Simulation summary

| Compound | Space group | Functional | Reflectance (450 nm) [%] | Reflectance (550 nm) [%] | Reflectance (633 nm) [%] | Reflectance (650 nm) [%] |
|---|---|---|---|---|---|---|
| LaRhAl<sub>11</sub> | #12 | DFT (r2SCAN) | 70 | 73 | 75 | 75 |